Calculated properties

Within r²SCAN, the (131) Ca5P8 surface in C2/m, monoclinic (top layer P, then P and Ca5P4, from the bulk band edges) is found to have an electron affinity of 3.00 eV.
Within HSE06, the (100) tetragonal SrTiO3 surface (top layer O, then SrTiO, from the bulk band edges) is found to have an electron affinity of 3.72 eV. Experiment gives SrTiO3 (Pm-3m) an electron affinity of 3.9 eV.
the (102) Cu2BeSiTe4 surface in I-42m, tetragonal (top layer Cu2BeSiTe4, then Cu2BeSiTe4, from the bulk band edges) was studied in r²SCAN+rVV10, where its electron affinity equals 4.45 eV.
Within HSE06, the (100) Cu2Sc2O5 surface in Pna2_1, orthorhombic (top layer O, then Cu, Sc and O, from the bulk band edges) is found to have an electron affinity of 3.17 eV.
The (001) surface of Zn3Mn3O8 in C2/m (ending in Zn over O, from the bulk band edges) was studied in r²SCAN, where its electron affinity equals 5.16 eV.
Within HSE06, the (001) surface of MgAu2F8 in C2/m (ending in AuF4 over Mg, from the bulk band edges) is found to have an electron affinity of 5.58 eV.
Within HSE06, the (010) double perovskite Ca2InNbO6 surface (top layer O, then O and Ca, from the bulk band edges) is found to have an electron affinity of 2.73 eV.
Within r²SCAN, the (001) Ag2F5 surface in P-1, triclinic (top layer F, then F and F, from the bulk band edges) is found to have an electron affinity of 8.64 eV.
The (010) surface of Na2CoGeO4 in Pc (ending in O over NaCo, O and O, from the bulk band edges) was studied in HSE06, where its electron affinity equals 2.28 eV.
The (110) surface of Ag2In2Se3S in C2 (ending in Ag over Se, Ag and Se, from the bulk band edges) was studied in r²SCAN+rVV10, where its electron affinity equals 5.05 eV.
the (010) BaCu2SnSeS3 surface in P1, triclinic (top layer half a layer of Ba, then S, from the bulk band edges) was studied in r²SCAN+rVV10, where its electron affinity equals 2.43 eV.
Within HSE06, the (110) luzonite-type In0.25Ga0.75P surface (top layer P, then 2 Ga, from the bulk band edges) is found to have an electron affinity of 3.73 eV.
the (01-12) delafossite CuGaO2 surface in R-3m, rhombohedral (top layer O, then CuGa, from the bulk band edges) was studied in HSE06, where its electron affinity equals 3.35 eV.
Within r²SCAN+rVV10, the (011) Ba2P2S6 surface in P2_1/c, monoclinic (top layer BaS, then S, from the bulk band edges) is found to have an electron affinity of 2.31 eV.
the (100) YAgS2 surface in Pnma, orthorhombic (top layer S, then Y, from the bulk band edges) was studied in r²SCAN, where its electron affinity equals 3.59 eV.
Within r²SCAN, the (1-10) surface of Cu2ZnSnSe3S in P1 (ending in CuSnSeS over ZnSe, from the bulk band edges) is found to have an electron affinity of 5.08 eV.
Within HSE06, the (110) ordered GaAs0.875P0.125 surface in F-43m, cubic (top layer Ga4As3P, then Ga4As4, from the bulk band edges) is found to have an electron affinity of 3.83 eV.
the (011) BaDy2NiO5 surface in Immm, orthorhombic (top layer half a layer of Ba, then O, from the bulk band edges) was studied in r²SCAN+U (remark: 4f levels left out), where its electron affinity equals 0.30 eV.
the (001) InSb(P2O7)2 surface in Pna2_1, orthorhombic (top layer 2 O, then O, from the bulk band edges) was studied in HSE06, where its electron affinity equals 5.75 eV.
the (110) BeZnSn2As4 surface in I-42m, tetragonal (top layer half a layer of As, then 2 Sn, from the bulk band edges) was studied in HSE06, where its electron affinity equals 4.10 eV.
Within HSE06, the (112) surface of NbBO4 in I41/amd (ending in O over O and NbB, from the bulk band edges) is found to have an electron affinity of 4.64 eV.
Within r²SCAN, the (001) tetragonal SrBi2Ta2O9 surface (top layer 2 O, then Ta, from the bulk band edges) is found to have an electron affinity of 4.11 eV. When SrBi2Ta2O9 (Cmc21) is measured, the electron affinity is 3.4 eV (film, XPS).
Within HSE06, the (001) La2NiRuO6 surface in P2_1/c, monoclinic (top layer La2O2, then 2 O, from the bulk band edges) is found to have an electron affinity of 1.60 eV.
Within HSE06, the (110) ferroelectric orthorhombic ZrO2 surface (top layer 2 O, then O, from the bulk band edges) is found to have an electron affinity of 1.39 eV. Measurements on ZrO2 (phase not stated) find an electron affinity of 2.4 eV.